{"formula": "(1 1 0)-oriented CuMoO4 surface", "sg": "Cmcm, No. 63", "case": "9.6 Å film", "xc": "DFT (r2SCAN)", "ionisation energy [eV]": 5.36}
{"formula": "(0 1 0)-oriented HgZnSe2 surface", "sg": "Cm, No. 8", "case": "10.3 Å film", "xc": "DFT (PBEsol)", "ionisation energy [eV]": 5.45}
{"formula": "Na2TiO3", "case": "slab model of the (001) surface, about 8 Å thick, with Ag for the outermost Na", "xc": "DFT (PBEsol)", "ionisation energy [eV]": 6.17}
{"formula": "Sr2IrNiO6", "sg": "I4/m", "case": "(100) surface, 5.5 Å film", "xc": "DFT (r2SCAN)", "ionisation energy [eV]": 5.03}
{"formula": "Pb4SnS5", "sg": "I4/m", "case": "(100) surface, 9.3 Å film", "xc": "DFT (PBEsol)", "remark": "doubtful: the cells may differ in a second way, such as a distortion that only some of them made, so their differences needn't come from the stated change", "ionisation energy [eV]": 4.47}
{"formula": "(1 0 0)-oriented SrLaAgSe3 surface", "sg": "P21/m, No. 11", "case": "15.3 Å film", "xc": "DFT-LDA", "ionisation energy [eV]": 5.30}
{"formula": "(1 1 0)-oriented K3NbO2S2 surface", "sg": "Fmm2, No. 42", "case": "17.2 Å film", "xc": "MS-PBEl", "ionisation energy [eV]": 5.27}
{"formula": "Na2PtS2", "sg": "Immm", "case": "(010) surface, 13.2 Å film", "xc": "DFT-LDA", "ionisation energy [eV]": 4.88}
{"formula": "(0 0 1)-oriented Hf2TiO6 surface", "sg": "P42/mnm, No. 136", "case": "4.7 Å film", "xc": "DFT (r2SCAN)", "ionisation energy [eV]": 4.42}
{"formula": "(0 1 0)-oriented GaAl2P2Sb surface", "sg": "Cm, No. 8", "case": "10.0 Å film", "xc": "hybrid DFT (HSE06)", "ionisation energy [eV]": 5.74}
{"formula": "Cd2ZnS2Te", "sg": "P3m1", "case": "(11-20) surface, 10.4 Å film", "xc": "DFT (PBEsol)", "ionisation energy [eV]": 5.22}
{"formula": "(0 1 0)-oriented AgBi2S3F surface", "sg": "P21/m, No. 11", "case": "7.9 Å film", "xc": "DFT (PBEsol)", "ionisation energy [eV]": 5.27}
{"formula": "(10-10)-oriented Rb3HCl2 surface", "sg": "P-3m1, No. 164", "case": "11.7 Å film", "xc": "DFT (r2SCAN)", "ionisation energy [eV]": 3.68}
{"formula": "(1 1 0)-oriented CaZnP surface", "sg": "C2/m, No. 12", "case": "7.4 Å film", "xc": "BEEF-vdW", "ionisation energy [eV]": 4.08}
{"formula": "(0 1 0)-oriented AgZnGaTe3 surface", "sg": "Cm, No. 8", "case": "8.7 Å film", "xc": "HSE12", "ionisation energy [eV]": 5.81}
{"formula": "(1 1 0)-oriented MgZrN2 surface", "sg": "I41/amd, No. 141", "case": "11.0 Å film", "xc": "DFT (PBEsol)", "ionisation energy [eV]": 3.94}
{"formula": "(1 0 0)-oriented Mg2Zn3S5 surface", "sg": "Imm2, No. 44", "case": "7.7 Å film", "xc": "DFT (PBEsol)", "ionisation energy [eV]": 6.22}
{"formula": "InAl3BAs5", "sg": "R3m", "case": "(11-20) surface, 5.9 Å film", "xc": "TASK", "ionisation energy [eV]": 4.80}
{"formula": "NaH3O2", "sg": "Pbca, No. 61", "case": "2D sheet, 1 layer", "xc": "r2SCAN+D3(BJ)", "ionisation energy [eV]": 5.97}
{"formula": "Li3TbBi2", "sg": "P-3m1", "case": "(10-10) surface, 8.0 Å film", "xc": "DFT (r2SCAN)", "ionisation energy [eV]": 3.66}
{"formula": "InTaOBr4", "sg": "C2, No. 5", "case": "2D sheet, 1 layer", "xc": "DFT (PBEsol)", "ionisation energy [eV]": 6.28}
{"formula": "(11-20)-oriented CdIn4Sb4S surface", "sg": "R3m, No. 160", "case": "9.1 Å film", "xc": "hybrid DFT (HSE06)", "ionisation energy [eV]": 5.09}
{"formula": "(0 0 1)-oriented Ca2BiF surface", "sg": "P4/nmm, No. 129", "case": "8.8 Å film", "xc": "r2SCAN+D3(BJ)-ATM+SOC", "ionisation energy [eV]": 2.69}
{"formula": "(1 0 0)-oriented Ba4SbBiO surface", "sg": "I4mm, No. 107", "case": "10.4 Å film", "xc": "r2SCAN+D4", "ionisation energy [eV]": 2.25}
{"formula": "BiSb2GaTe6", "sg": "Cm, No. 8", "case": "2D sheet, 2 layers", "xc": "PBEsol+D3(BJ)", "ionisation energy [eV]": 4.83}
{"formula": "Al2BP3", "case": "slab model of the (100) surface, about 7 Å thick (on the ordered crystal's own axes)", "xc": "TASK", "ionisation energy [eV]": 5.79}
{"formula": "BiTe2Br4", "sg": "P-1, No. 2", "case": "2D sheet, 1 layer", "xc": "r2SCAN+D3(BJ)", "ionisation energy [eV]": 6.76}
{"formula": "Y2O2BrI", "sg": "P4mm", "case": "sheet, 1 layer", "xc": "DFT-LDA", "remark": "doubtful", "ionisation energy [eV]": 6.31}
{"formula": "TeSe2", "case": "point defect Cl_Se in a sheet, 1 in 24", "xc": "DFT-LDA", "remark": "doubtful", "ionisation energy [eV]": 5.18}
{"formula": "Lu2ZrO5", "case": "slab model of the (001) surface, about 11 Å thick (on the ordered crystal's own axes)", "xc": "MS1", "ionisation energy [eV]": 4.61}
{"formula": "(1 0 1)-oriented La2Pd2O5 surface", "sg": "P42/m, No. 84", "case": "8.5 Å film", "xc": "DFT (PBEsol)", "ionisation energy [eV]": 4.64}
{"formula": "(1 0 0)-oriented AgCuAl2S4 surface", "sg": "I-42m, No. 121", "case": "10.6 Å film", "xc": "DFT (PBEsol)", "ionisation energy [eV]": 5.93}